Simulation summary

Formula; Symmetry; Functional; Result
La2PdCuGe2; P-6m2; r2SCAN; "mean net atomic charge of La from Bader analysis 1.59 e; mean net atomic charge of Pd from Bader analysis -0.91 e; mean net atomic charge of Cu from Bader analysis -0.41 e; mean net atomic charge of Ge from Bader analysis -0.93 e"
paraelectric hexagonal YMnO3; P63/mmc; r2SCAN+U; "mean net atomic charge of Y from Bader analysis 2.26 e; mean net atomic charge of Mn from Bader analysis 1.79 e; mean net atomic charge of O from Bader analysis -1.35 e"